| compound | symmetry | case | method | remark | result |
|---|---|---|---|---|---|
| KNa4CuSb2 | No. 166 | Ge_Sb center, 1 in 8 | PBEsol+D3 | doubtful | net spin moment of the cell 0.247 μB; largest spin moment on one atom 0.095 μB |
| SiGe2N4 | No. 11 | neutral Vac_Ge center (site 1 of 2), 28-atom cell | HSE06 | doubtful | net spin moment of the cell 4 μB |
| ordered Sc0.75Al0.25N | No. 215 | neutral Vac_N center, 32-atom cell | PBEsol | doubtful | net spin moment of the cell 0.397 μB; largest spin moment on one atom 0.039 μB |
| Ba3Hf2TiO9 | P-3m1 | neutral Ba vacancy (site 2 of 2), 30-atom cell | PBEsol | doubtful: the moment doesn't fit the electron count, so bands are partly filled on this k-mesh | net spin moment of the cell 1.375 μB; largest spin moment on one atom 0.137 μB |
| anatase HfO2 | - | Nb_Hf center, 1 in 10 | revPBE | - | net spin moment of the cell 1 μB; largest spin moment on one atom 0.711 μB |
| TiO2 | No. 62 | Nb_Ti center, 1 in 8 | PBE | doubtful | net spin moment of the cell 0.032 μB; largest spin moment on one atom 0.007 μB |
| ordered MgSe0.25Te0.75 | No. 156 | neutral Vac_Mg center (site 3 of 4), under -1% of biaxial strain in the (0001) plane (on the ordered crystal's own axes), 32-atom cell | PBE | doubtful: the moment doesn't fit the electron count, so bands are partly filled on this k-mesh | net spin moment of the cell 1.542 μB; largest spin moment on one atom 0.217 μB |
| InGa3S6 | R3 | Ge substituting for In, 1 in 4 | HSE06 | - | net spin moment of the cell 1 μB; largest spin moment on one atom 0.118 μB |
| Cd2MnS3 | No. 156 | Se_S center (next to 3 Cd and 1 Mn), 1 in 12 | PBE | not the ground state | net spin moment of the cell 20 μB; largest spin moment on one atom 4.193 μB |
| H4FeO2Cl2 | C2/m | neutral O vacancy, 36-atom cell | r²SCAN | - | net spin moment of the cell 16 μB; largest spin moment on one atom 3.659 μB |
| GaAl2PAs2 | P3m1 | neutral As vacancy (next to 3 Al and 1 Ga), 24-atom cell | r²SCAN | doubtful: the moment doesn't fit the electron count, so bands are partly filled on this k-mesh | net spin moment of the cell 0.889 μB; largest spin moment on one atom 0.060 μB |
| CdMn3Se4 | No. 156 | Bi_Se center (site 4 of 4), under +2.4% of biaxial strain in the (0001) plane, 6.25% Bi | PW91 | - | net spin moment of the cell 59 μB; largest spin moment on one atom 4.653 μB |
| ZnSiO3 | No. 44 | N_O center (site 4 of 4), 16.7% N | LDA | - | net spin moment of the cell 1 μB; largest spin moment on one atom 0.455 μB |
| MgO | No. 225 | neutral F_i center, 54-atom cell | r²SCAN | - | net spin moment of the cell 1 μB; largest spin moment on one atom 0.636 μB |
| Ba3Hf2SnO9 | No. 164 | neutral Vac_Ba center (site 2 of 2), 30-atom cell | PBE | - | net spin moment of the cell 1.993 μB; largest spin moment on one atom 0.224 μB |
| ordered PbS0.5Se0.5 | No. 123 | neutral Se_Pb center (next to 2 S and 4 Se), 32-atom cell | LDA | doubtful: the moment doesn't fit the electron count, so bands are partly filled on this k-mesh | net spin moment of the cell 0.661 μB; largest spin moment on one atom 0.171 μB |
| ordered Hf0.75Zr0.25O2 | No. 25 | neutral Vac_Hf center (site 1 of 2), 24-atom cell | r²SCAN+D3(BJ)-ATM | - | net spin moment of the cell 4 μB; largest spin moment on one atom 0.752 μB |
| ordered Sc0.6Al0.4N | No. 166 | neutral Vac_Sc center (site 1 of 2), 40-atom cell | LDA | - | net spin moment of the cell 1.027 μB; largest spin moment on one atom 0.151 μB |
| YScTa2O8 | No. 3 | neutral Li_i center, 24-atom cell | PBEsol | doubtful | net spin moment of the cell 0.418 μB; largest spin moment on one atom 0.069 μB |
| NiO | No. 166 | Ga_Ni center, 1 in 14 | PBE | doubtful: the moment doesn't fit the electron count, so bands are partly filled on this k-mesh | net spin moment of the cell 1.446 μB; largest spin moment on one atom 1.327 μB |
| alpha-GaN | - | neutral Vac_Ga center, 36-atom cell | PBEsol | doubtful: the moment doesn't fit the electron count, so bands are partly filled on this k-mesh | net spin moment of the cell 1.403 μB; largest spin moment on one atom 0.459 μB |
| CsRbNiF6 | No. 216 | Sr_Rb center, 1 in 4 | PBEsol | - | net spin moment of the cell 1 μB; largest spin moment on one atom 0.180 μB |
| In2AlP2As | No. 156 | neutral Vac_As center, 24-atom cell | LDA | doubtful: the moment doesn't fit the electron count, so bands are partly filled on this k-mesh | net spin moment of the cell 0.718 μB; largest spin moment on one atom 0.147 μB |
| tetragonal PbTiO3 | - | In_Pb center, 16.7% In | LDA+U | - | net spin moment of the cell 0.995 μB; largest spin moment on one atom 0.473 μB |
| InGaAl4P6 | No. 21 | neutral Vac_P center (next to 4 Al), 24-atom cell | PBEsol | doubtful: the moment doesn't fit the electron count, so bands are partly filled on this k-mesh | net spin moment of the cell 0.893 μB; largest spin moment on one atom 0.050 μB |
| HfSnO4 | No. 65 | neutral Vac_Sn center, under +1.6% of biaxial strain in the (100) plane ({110} on the underlying tetragonal axes), 24-atom cell | LDA | - | net spin moment of the cell 3.991 μB; largest spin moment on one atom 0.452 μB |
| Hf2ZrSe6 | No. 164 | neutral Vac_Se center (site 3 of 3), 36-atom cell | PBE+D3(BJ) | doubtful: the moment doesn't fit the electron count, so bands are partly filled on this k-mesh | net spin moment of the cell 1.642 μB; largest spin moment on one atom 0.190 μB |
| beta-Sn3N4 | P63/m | neutral Sn vacancy, 28-atom cell | PBE | - | net spin moment of the cell 4 μB; largest spin moment on one atom 0.773 μB |
| HfSn2GeO8 | No. 44 | Bi_Sn center (site 2 of 2), 16.7% Bi | r²SCAN | doubtful | net spin moment of the cell 0.333 μB; largest spin moment on one atom 0.059 μB |
| In4GaP5 | Cm | neutral In vacancy (site 4 of 4), 30-atom cell | PBE | doubtful | net spin moment of the cell 0.999 μB |
| Cu2FeGeS4 | No. 42 | Li_Fe center, 1 in 4 | rSCAN | doubtful: the moment doesn't fit the electron count, so bands are partly filled on this k-mesh | net spin moment of the cell 3.425 μB; largest spin moment on one atom 3.356 μB |
| Ba2SrSn3O9 | No. 164 | neutral Vac_Sn center (site 1 of 2), 30-atom cell | PBE | - | net spin moment of the cell 4 μB; largest spin moment on one atom 0.520 μB |